First-principles data

Q: What does r2SCAN+rVV10 give for rutile-phase TiO2 ((100) film strained 50% of the way to the lattice of RhO2, space group Pnn2, the ideal rutile cell's axes) (remark: this method missed its lab check; functionals disagree on whether it's polar; the cell is polar, so this may be a frozen ferroelectric's response; r2SCAN+rVV10 missed a lab check of how strain shifts anatase's soft mode; undoped rutile TiO2 comes out much too soft)?
A: The soft-mode frequency along the a axis is 98 cm-1, the ω_soft (E ∥ b) is 106 cm-1, the ω_soft (E ∥ c) is 77 cm-1, the fractional soft-mode contribution to ε_ion along a is 0.99, the proportion of the ionic dielectric response along b arising from the soft phonon is 0.99 and the soft-mode share of the c-axis lattice permittivity is 1.

Q: What does r2SCAN+rVV10 give for rutile TiO2 with 2 Al for Ti and 1 O vacancy in 8 formula units (lowest arrangement found, (100) film at -2% biaxial strain, space group P1, the ideal rutile cell's axes) (remark: this method missed its lab check; r2SCAN+rVV10 missed a lab check of how strain shifts anatase's soft mode; undoped rutile TiO2 comes out much too soft)?
A: The soft-mode frequency along the a axis is 270 cm-1, the ω_soft (E ∥ b) is 270 cm-1, the ω_soft (E ∥ c) is 169 cm-1, the fractional soft-mode contribution to ε_ion along a is 0.16, the proportion of the ionic dielectric response along b arising from the soft phonon is 0.12 and the soft-mode share of the c-axis lattice permittivity is 0.46.

Task: estimate the PBEsol result for perovskite-type CaTiO3 incorporating 2 H in the interstices and 1 vacancy on the Ca sublattice per 8 formula units (lowest arrangement found, stress-free, space group P1, pseudocubic axes a ≤ b ≤ c) (remark: the same calculation in r2SCAN+rVV10 missed its lab check; the cell is polar, so this may be a frozen ferroelectric's response).
Answer: soft-mode frequency along the a axis 108 cm-1, ω_soft (E ∥ b) 85 cm-1, ω_soft (E ∥ c) 215 cm-1, fractional soft-mode contribution to ε_ion along a 0.21, proportion of the ionic dielectric response along b arising from the soft phonon 0.42 and soft-mode share of the c-axis lattice permittivity 0.15

Task: estimate the PBEsol result for a perovskite SrTiO3 supercell of 4 formula units with 2 O replaced by N and another 1 O removed (lowest arrangement found, stress-free, space group P1, pseudocubic axes a ≤ b ≤ c) (remark: the same calculation in r2SCAN+rVV10 missed its lab check; the cell is polar, so this may be a frozen ferroelectric's response; omits the quantum motion that keeps real SrTiO3 non-polar).
Answer: soft-mode frequency along the a axis 144 cm-1, ω_soft (E ∥ b) 166 cm-1, ω_soft (E ∥ c) 79 cm-1, fractional soft-mode contribution to ε_ion along a 0.11, proportion of the ionic dielectric response along b arising from the soft phonon 0.22 and soft-mode share of the c-axis lattice permittivity 0.32